DFT results

Compound & Space group & Method & Result \\
\hline
orthorhombic KTeF$_{5}$ & Pbcm & perturbation theory for the dielectric response (r²SCAN) & ε$_{∞}$ (polaron model input) 2.17 \\
orthorhombic TlAgS & Pnma & perturbation theory for the dielectric response (r²SCAN) & ε$_{∞}$ (polaron model input) 11.84 \\
tetragonal NaZn$_{2}$GaSe$_{4}$ & I$\bar{4}$2m & r²SCAN & ε$_{∞}$ (polaron model input) 5.79; ε$_{static}$ (polaron model input) 9.0 \\
NaTeF5 & Pnma & perturbation theory for the dielectric response (r²SCAN) & ε$_{∞}$ (polaron model input) 2.19 \\
orthorhombic TiSnO$_{4}$ & Cmm2 & r²SCAN & ε$_{∞}$ (polaron model input) 5.06; ε$_{static}$ (polaron model input) 28.5; average LO phonon energy 80 meV \\
orthorhombic TlTeF$_{5}$ & Pnma & perturbation theory for the dielectric response (r²SCAN) & ε$_{∞}$ (polaron model input) 2.79 \\